DFT results

Mn₂InC (space group No. 194) was studied in r2SCAN (remark: metallic, and in good metals electrons carry most of the heat), where its B/G equals 1.50, its longitudinal speed of sound equals 5.80 km/s, its speed of sound (transverse waves) equals 3.45 km/s, its average acoustic velocity equals 3.82 km/s, its Debye temperature θD equals 485 K and its glass limit of κ_lat equals 1.3 W m-1 K-1.
Within r2SCAN+rVV10, CsTlHg₂Se₄ (space group No. 23) is found to have a B/G of 2.06, a longitudinal speed of sound of 2.15 km/s, a speed of sound (transverse waves) of 1.17 km/s, an average acoustic velocity of 1.30 km/s, a Debye temperature θD of 120 K and a glass limit of κ_lat of 0.24 W m-1 K-1.
CrPdAu₂ (space group No. 123) was studied in r2SCAN (remark: metallic, and in good metals electrons carry most of the heat), where its B/G equals 3.78, its longitudinal speed of sound equals 3.75 km/s, its speed of sound (transverse waves) equals 1.66 km/s, its average acoustic velocity equals 1.87 km/s, its Debye temperature θD equals 220 K and its glass limit of κ_lat equals 0.61 W m-1 K-1.
LaMnCuC (space group No. 129) was studied in r2SCAN (remark: metallic, and in good metals electrons carry most of the heat), where its B/G equals 2.44, its longitudinal speed of sound equals 4.53 km/s, its speed of sound (transverse waves) equals 2.33 km/s, its average acoustic velocity equals 2.61 km/s, its Debye temperature θD equals 310 K and its glass limit of κ_lat equals 0.81 W m-1 K-1.
Hf₂WGa₂ (space group No. 127) was studied in r2SCAN (remark: metallic, and in good metals electrons carry most of the heat), where its B/G equals 1.64, its longitudinal speed of sound equals 4.81 km/s, its speed of sound (transverse waves) equals 2.79 km/s, its average acoustic velocity equals 3.10 km/s, its Debye temperature θD equals 356 K and its glass limit of κ_lat equals 0.86 W m-1 K-1.
La2RuGa6 (space group Fm-3m) was studied in r2SCAN (remark: metallic, and in good metals electrons carry most of the heat), where its B/G equals 2.51, its longitudinal speed of sound equals 4.41 km/s, its speed of sound (transverse waves) equals 2.25 km/s, its average acoustic velocity equals 2.52 km/s, its Debye temperature θD equals 276 K and its glass limit of κ_lat equals 0.67 W m-1 K-1.
C₆H₆CeNO₈S (space group No. 2) was studied in r2SCAN+rVV10, where its B/G equals 2.18, its longitudinal speed of sound equals 4.93 km/s, its speed of sound (transverse waves) equals 2.63 km/s, its average acoustic velocity equals 2.94 km/s, its Debye temperature θD equals 401 K and its glass limit of κ_lat equals 1.2 W m-1 K-1.
Within r2SCAN+U, KCrF3 (space group P4/mmm) is found to have a B/G of 2.56, a longitudinal speed of sound of 5.61 km/s, a speed of sound (transverse waves) of 2.84 km/s, an average acoustic velocity of 3.19 km/s, a Debye temperature θD of 389 K and a glass limit of κ_lat of 1.1 W m-1 K-1.